When WCr2Si6 (C222) is calculated with DFT (PBE) (remark: doubtful: it includes the strain energy of another functional's geometry), the ΔH_f is -0.31 eV per atom.

Experiment gives bulk SiO2 (amorphous) a band gap of 8.9 eV (approximate). When the (110) surface plane of orthorhombic tridymite (SiO2) (C2221, No. 20) (d_slab = 4.4 Å) is calculated with PBEsol+D3(BJ), the theoretical band gap E_g is 5.66 eV.

When the (11-20) surface of AlBiO3 (R-3) (10.1 Å film) is calculated with DFT (PBEsol), the IP is 5.85 eV.

When the orthorhombic CoNiSi2 (010) surface (Pmc21, No. 26) (d_slab = 11.5 Å) is calculated with r2SCAN meta-GGA (remark: doubtful: it includes the strain energy of another functional's geometry), the surface formation energy is 3.26 J/m^2.

We ran DFT (PBE) on the (11-20) surface of MgSnSSe (R3m) (3.9 Å film) (remark: doubtful: it includes the strain energy of another functional's geometry) and found that its surface formation energy is 0.12 J/m^2.

We ran DFT (PBEsol) on a neutral I monovacancy in orthorhombic Cs3BrI2 (Cmmm, No. 65) (24-atom supercell) (remark: doubtful) and found that its total spin moment per cell is 0.930 μB.

We ran PW91 on monoclinic Na4MgCdCl8 (P2/m, No. 10) (remark: doubtful: it includes the strain energy of another functional's geometry) and found that its enthalpy of mixing ΔH_mix from the Pbam end members Na2CdCl4 and Na2MgCl4 is 1.275 meV atom⁻¹.

We ran r2SCAN+SOC on Ta2Nb13C6N9 (Cm) (far pair) and found that its density of states within about 0.4 eV of the Fermi energy is 0.430 states/eV per atom.